single interstitial Ni atom in a-Al3O3N, q = -1, EF = Eg/2 above the VBM, average of the lowest-energy sites of all cells by r2SCAN+rVV10 on r2SCAN geometries (remark: not checked against measurements; a learned potential made the glass) => solution energy (against bulk Ni) 3.75 eV, solution energy (against a free Ni atom) -1.09 eV
inward diffusion of H on Mo/Si-terminated MoSi2 (110) (tetragonal), 1.9 H atoms/nm², from the lowest-energy site within 2.15 Å below the surface to the lowest-energy site at a depth of 2.15–4.3 Å by BEEF-vdW on rescaled rev-vdW-DF2 geometries (remark: not checked against measurements) => overall barrier (without zero-point energy) 0.59 eV
sphalerite-type Al0.75Sc0.25N with 2.08% Ca occupancy of the cation sites and 2.08% O occupancy of the anion sites, fully relaxed, single Al35Sc12CaN47O SQS by r2SCAN+rVV10 => volume per cation site 22.86 Å³
yttrium aluminum garnet (Al5O12Y3), interstitial Au atom (Au(i)) by DD-RSH-CAM => distance from the Au atom to its nearest neighbour, O (charge +5) 1.91 Å, distance from the Au atom to its nearest neighbour, O (charge +4) 1.91 Å, distance from the Au atom to its nearest neighbour, O (charge +3) 1.88 Å, distance from the Au atom to its nearest neighbour, O (charge +1) 1.96 Å, distance from the Au atom to its nearest neighbour, O (charge -1) 2.35 Å
wurtzite BeO (P6_3mc, #186), Sc-on-Be substitution (ScBe) by HSE06 => distance from the Sc atom to its nearest neighbour, O (charge -2) 2.00 Å, displacement of the Sc atom from the lattice site (charge -2) 0.48 Å, distance from the Sc atom to its nearest neighbour, O (charge -3) 1.97 Å, displacement of the Sc atom from the lattice site (charge -3) 0.48 Å, distance from the Sc atom to its nearest neighbour, O (charge -5) 1.99 Å, displacement of the Sc atom from the lattice site (charge -5) 0.36 Å
hydroxylated monoclinic ZrO2 (-111) facet with 4.5 μ-OH groups per nm², C atom (bonded to H and 2 C; one of 5 alike) of intact adsorbed aniline, coverage = 0.75/nm2 by r2SCAN ΔSCF on r2SCAN+rVV10 geometries (remark: not checked against measurements; a bond of the surface opens) => core-level C 1s binding-energy shift (relative to C bonded to H and 2 C in gaseous aniline, a mean over 5 such atoms) -0.61 eV, initial-state part of the C 1s shift (relative to C bonded to H and 2 C in gaseous aniline, a mean over 5 such atoms) 0.57 eV, final-state (screening) part of the C 1s shift (relative to C bonded to H and 2 C in gaseous aniline, a mean over 5 such atoms) -1.18 eV
reaction ZrCp2Cl2* + SiI3* → ZrCp2Cl* + SiClI3* on Si-terminated ZrSi2(021) (axes c < a < b) by rev-vdW-DF2 (remark: this method puts whole depositions too far uphill) => reaction energy (each species adsorbed separately) 1.22 eV
amorphous In-Zn-O with In:Zn = 1:5, O atom (bonded to 4 Zn; 3.53 Å from the defect) at an O vacancy (charge 0; the missing O was bonded to 4 Zn; nearest metals Zn at 1.7 Å, Zn at 1.7 Å, Zn at 1.8 Å, Zn at 2.4 Å and Zn at 3.2 Å) by HSE06 on r2SCAN geometries (remark: such values missed their lab check; a learned potential made the glass) => quadrupole coupling C_Q of ¹⁷O -3.32 MHz
H stripping from AlH3(N(CH3)3)* to AlH2(N(CH3)3)* + H* on Mo(110) precovered with 8.0 Cl per nm², 1.12 nm² of surface per periodic cell by r2SCAN+rVV10//rev-vdW-DF2 (remark: the same calculation in rev-vdW-DF2 missed its lab check on clean surfaces' barriers; the barrier may be too high, as the path starts above the reactants' lowest state; the saddle has no imaginary mode on a rigid slab; the layer rearranges into a higher form than its reference, and a lower one may exist) => energy of the transition state relative to the gas-phase reactant -1.57 eV, energy of the transition state less that on the clean surface, both relative to the gas 2.31 eV
clean Ge(100)-p(2×2) surface with asymmetric dimers, C atom (bonded to 2 F and C, and to Ge of the surface; C-F 1.37 Å, C-C 1.50 Å, C-surface Ge 2.05 Å) of intact adsorbed hexafluorobutadiene, coverage = 0.78/nm2 by PBEsol ΔSCF on r2SCAN+rVV10 geometries (remark: not checked against measurements) => core-level C 1s binding-energy shift (relative to C bonded to 2 F and C in gaseous C4F6) -2.92 eV
the gas-phase protolysis Al(C2H5)Cl2 + HCl → AlCl3 + C2H6 by PBE0-D3(BJ)//ωB97X-D3(BJ) => reaction enthalpy at 298 K -143.2 kJ/mol
β-Ga2O3 (C2/m, #12), Hg-on-Ga substitution (HgGa), charge 0, spin 1/2, on the Ga site with 6 O at a mean 2.00 Å, about C1 symmetry, nucleus: Ga with 6 O at 1.94 to 2.04 Å, 3.13 Å from the atom with the most spin by DD-PBE0 on HSE06 geometries => quadrupole coupling eQVzz/h of ⁶⁹Ga -6.76 MHz, net spin on the atom (in its Voronoi cell) -0.001 electrons